{"compound": "Rh2ZnGe", "space_group": "P4/mmm", "system": "(110) surface, 6.4 Å film", "method": "r2SCAN meta-GGA", "DOS near E_F (about ±0.2 eV) [states/eV per atom]": 0.462}
{"compound": "VNi", "system": "(110) film, about 9 Å thick ({100} on the underlying cubic axes), with Pt for the outermost Ni", "method": "DFT (PBEsol)", "DOS near E_F (about ±0.2 eV) [states/eV per atom]": 1.206}
{"compound": "MoPd2", "space_group": "R-3m", "system": "(0001) surface, 6.7 Å film", "method": "MS-B86bl", "DOS near E_F (about ±0.2 eV) [states/eV per atom]": 1.060}
{"compound": "Ba4PoI4", "space_group": "C2/m", "method": "r2SCAN meta-GGA", "DOS near E_F (about ±0.2 eV) [states/eV per atom]": 0.441}
{"compound": "PtNi5", "space_group": "P4/mmm", "system": "(110) surface, 5.5 Å film", "method": "DFT (PBEsol)", "DOS near E_F (about ±0.2 eV) [states/eV per atom]": 1.750, "spin polarization around the Fermi energy [%]": -60.86, "maximum local spin moment [μ_B]": 0.778}
{"compound": "ScBN2", "space_group": "C2/m", "system": "(001) surface, 14.6 Å film", "method": "rev-vdW-DF2", "DOS near E_F (about ±0.2 eV) [states/eV per atom]": 0.116}
{"compound": "Ti3Nb2", "space_group": "I4/mmm", "system": "(001) surface, 7.3 Å film", "method": "DFT (PBEsol)", "DOS near E_F (about ±0.2 eV) [states/eV per atom]": 2.046}
{"compound": "SrCaAuAg", "system": "(110) film, about 8 Å thick", "method": "rev-vdW-DF2", "DOS near E_F (about ±0.2 eV) [states/eV per atom]": 0.664}
{"compound": "Sc2Pd2Sn", "space_group": "R-3m", "system": "(0001) surface, 4.9 Å film", "method": "rMS-RPBEl", "DOS near E_F (about ±0.2 eV) [states/eV per atom]": 0.809}
{"compound": "Sc2RhZn", "space_group": "Fm-3m", "method": "r2SCAN+rVV10", "DOS near E_F (about ±0.2 eV) [states/eV per atom]": 0.549, "mean Fermi speed [10⁵ m/s]": 5.863}
{"compound": "Hf4CuGa", "space_group": "P4/mcc", "system": "(101) surface, 4.0 Å film", "method": "r2SCAN meta-GGA", "DOS near E_F (about ±0.2 eV) [states/eV per atom]": 0.930}
{"compound": "Y5CuGa4", "space_group": "P4/mmm", "system": "(110) surface, 9.8 Å film", "method": "HSE06 hybrid DFT", "DOS near E_F (about ±0.2 eV) [states/eV per atom]": 0.447}
{"compound": "LaY2In6", "space_group": "P6/mmm", "method": "r2SCAN meta-GGA", "remark": "doubtful", "DOS near E_F (about ±0.2 eV) [states/eV per atom]": 0.404}
{"compound": "ScHf2Zr4", "space_group": "R-3m", "method": "DFT (PBEsol)", "DOS near E_F (about ±0.2 eV) [states/eV per atom]": 1.097}
{"compound": "β-Nb2C", "space_group": "P-31m", "method": "DFT (PBEsol)", "DOS near E_F (about ±0.2 eV) [states/eV per atom]": 0.470}
{"compound": "LaPdIn2", "system": "(001)-cut slab, about 11 Å thick, with Zn for the outermost In", "method": "HISS", "DOS near E_F (about ±0.2 eV) [states/eV per atom]": 0.558}
{"compound": "YSc2S3", "space_group": "P-3m1", "system": "(10-10) surface, 12.9 Å film", "method": "DFT (PBEsol)", "DOS near E_F (about ±0.2 eV) [states/eV per atom]": 0.562}
{"compound": "CuO2Br", "system": "(11-20)-cut slab, about 9 Å thick (on the ordered crystal's own axes), with Ag for the outermost Cu", "method": "rVV10", "DOS near E_F (about ±0.2 eV) [states/eV per atom]": 0.692}
{"compound": "Ti2CAs", "space_group": "R-3m", "system": "(11-20) surface, 4.8 Å film", "method": "BEEF-vdW", "DOS near E_F (about ±0.2 eV) [states/eV per atom]": 0.565}
{"compound": "Zr3Ti2Ag", "space_group": "P4/mmm", "system": "(110) surface, 4.3 Å film", "method": "mTASK", "DOS near E_F (about ±0.2 eV) [states/eV per atom]": 0.917}
{"compound": "Sr2Ag6In", "space_group": "P-3m1", "method": "DFT (PBEsol)", "remark": "doubtful", "DOS near E_F (about ±0.2 eV) [states/eV per atom]": 0.496}
{"compound": "ScAgAs2", "space_group": "P4/nmm", "system": "(100) surface, 9.6 Å film", "method": "r2SCAN meta-GGA", "DOS near E_F (about ±0.2 eV) [states/eV per atom]": 0.284}
{"compound": "Zr2CrN3", "space_group": "Immm", "system": "(010) surface, 4.5 Å film", "method": "DFT (PBEsol)", "DOS near E_F (about ±0.2 eV) [states/eV per atom]": 0.352, "spin polarization around the Fermi energy [%]": 4.44, "maximum local spin moment [μ_B]": 2.469}
{"compound": "Sc5Co4Cu", "space_group": "P4/mmm", "system": "(110) surface, 6.5 Å film", "method": "optB88-vdW", "DOS near E_F (about ±0.2 eV) [states/eV per atom]": 0.924}
{"compound": "NiAuSn2", "space_group": "Pmmn", "method": "DFT-LDA", "DOS near E_F (about ±0.2 eV) [states/eV per atom]": 0.435}
{"compound": "Ba2N", "space_group": "R-3m", "system": "(11-20) surface, 7.9 Å film", "method": "r2SCAN meta-GGA", "DOS near E_F (about ±0.2 eV) [states/eV per atom]": 0.396}
{"compound": "Ca3Mg2Ag", "space_group": "P4/mmm", "system": "(110) surface, 10.5 Å film", "method": "DFT-LDA", "DOS near E_F (about ±0.2 eV) [states/eV per atom]": 0.833}
{"compound": "MnIr2Co", "space_group": "I-4m2", "method": "DFT-LDA", "DOS near E_F (about ±0.2 eV) [states/eV per atom]": 1.087, "mean Fermi speed [10⁵ m/s]": 3.284, "spin polarization around the Fermi energy [%]": 21.88, "maximum local spin moment [μ_B]": 2.157}
{"compound": "IrRh4", "space_group": "I4/m", "system": "(110) surface, 12.7 Å film", "method": "r2SCAN meta-GGA", "DOS near E_F (about ±0.2 eV) [states/eV per atom]": 1.376}
{"compound": "In2GeSTe2", "space_group": "I4mm", "system": "(110) surface, 5.9 Å film", "method": "r2SCAN+SOC", "remark": "doubtful", "DOS near E_F (about ±0.2 eV) [states/eV per atom]": 0.352}
{"compound": "Ru4Ir4Co", "system": "(100)-cut slab, about 8 Å thick (on the ordered crystal's own axes), with Cu for the outermost Ir", "method": "DFT-LDA", "DOS near E_F (about ±0.2 eV) [states/eV per atom]": 1.285, "spin polarization around the Fermi energy [%]": -12.32, "maximum local spin moment [μ_B]": 0.887}
{"compound": "Ta2WO6", "space_group": "P42/mnm", "system": "(001) surface, 16.9 Å film", "method": "DFT (PBEsol)", "DOS near E_F (about ±0.2 eV) [states/eV per atom]": 0.600}